Computed values

* NiCoF4 in Cmmm, #65: PBE (remark: doubtful: the run may have ended in a false, metastable or unconverged electronic or spin state) maximum distance from Co to its first-shell neighbors 2.056 angstrom
* B2NP in R3m, #160: PBE (remark: without LO-TO splitting) highest phonon wavenumber at q = 0 (without LO–TO splitting) 970 cm^-1
* GeSi3O8 in Fmm2, #42, external pressure of 12 GPa: r²SCAN+D3(BJ) theoretical bandgap energy 5.68 eV
* LiH2OCl in Cmcm, #63, +1.5% biaxial (100) strain at constant perpendicular cell length: PBE (remark: without LO-TO splitting) highest phonon wavenumber at q = 0 (without LO–TO splitting) 3391 cm^-1
* Ge3SiO8 in P2, #3, +4.5% [100] uniaxial strain: HSE06@PBE theoretical lowest direct band-gap energy E_dir 3.674 eV
* Al5CuCo in Cm, #8: SevenNet-l3i5 (machine-learned potential) Hill shear modulus 39.00 GPa, VRH Young's modulus 104.7 GPa, Poisson's ratio (Hill) 0.343, polycrystalline longitudinal sound velocity 6.180 km s⁻¹, transverse sound velocity v_t of the polycrystalline aggregate 3.023 km s⁻¹, Debye temperature from elastic constants 416.4 K
* CrMoC2 in P63/mmc, #194, +1% biaxial (0001) strain at constant perpendicular cell length: PBEsol (remark: doubtful: the average over energy may be far from the value at the Fermi level itself, and can even change the other way) DOS within ~0.2 eV of E_F 0.322 states/eV per atom
* Co2Pt3PdNi2 in Pmm2: PBE net magnetic moment μ 0.86 μB per atom